When an O atom (of a hydroxyl; neighbours In at 2.14 Å (which has 5 O), In at 2.25 Å (6 O); H at 0.989 Å; 0.99 Å from the defect) at interstitial H (charge +1; as a hydroxyl; nearest metals In at 2.7 Å, In at 2.7 Å, In at 2.8 Å, In at 3.1 Å and In at 3.3 Å) in glassy In$_{2}$O$_{3}$ is calculated with LAK on r2SCAN geometries (remark: such values missed their lab check; a learned potential made the glass; includes a lasting rearrangement of the glass), the quadrupole coupling C_Q of ¹⁷O is -5.19 MHz and the field-gradient asymmetry η is 0.65.
We ran r2SCAN + SOC + Boltzmann transport with a constant relaxation time on Cu$_{4}$Hf$_{3}$Si$_{2}$ (P$\bar{6}$2m, hexagonal) (r2SCAN structure) (remark: the same calculation in r2SCAN missed its lab check on Hall coefficients for a constant mean free path; the mean Hall coefficient's sign depends on the scattering that is assumed) and found that its ordinary weak-field Hall coefficient at 295 K (negative if electron-like) (field along a) is -2.36 ×10⁻¹⁰ m³/C, its ordinary weak-field Hall coefficient at 295 K (negative if electron-like) (field along c) is 5.89 ×10⁻¹⁰ m³/C and its ordinary weak-field Hall coefficient at 295 K (negative if electron-like) (averaged over directions) is 0.394 ×10⁻¹⁰ m³/C.